Computed values

Formula; Symmetry; Case; Method; Result
Li2MgS2; P-3m1, no. 164; -; DFT-r2SCAN; average volume per atom 16.1 Å3/atom
ZrMoAl; Cmcm, no. 63; -; DFT-r2SCAN; formation energy -0.37 eV per atom
KBiPt2O6; C2/m; -; DFT-HSE06; theoretical smallest direct gap 1.57 eV
Cs5KO2F2; P1, no. 1; -; DFT-r2SCAN; magnetization M 0.00 μ_B/atom
LiCuGe; I4_1/amd, no. 141; -; DFT-r2SCAN; formation energy -0.21 eV per atom
Li4BeP2; Pmm2; -; LAK; average volume per atom 13.2 Å3/atom
PbFCl-type BiOBr; -; temperature: 300, carriers: electrons, doping: 19; strained cells' stresses (r²SCAN+rVV10); longitudinal elastic stiffness given to AMSET 80 GPa
PtIrF8; P2, no. 3; -; DFT-r2SCAN; magnetization M 0.10 μ_B/atom
LuAlO3; C2/m, no. 12; -; DFT-HSE06; theoretical bandgap 5.65 eV
Rb2BaP2O7; R-3m, no. 166; -; DFT-HSE06; theoretical bandgap 5.76 eV
WCl3; R-3c, no. 167; -; r²SCAN+U; "crystallographic density D_x 5.27 g/cm³; ΔE vs. competing phases 82 meV atom⁻¹"
Na2TiTeO6; R-3, no. 148; -; r²SCANh; "theoretical smallest direct gap 3.63 eV; crystallographic density D_x 4.85 g/cm³"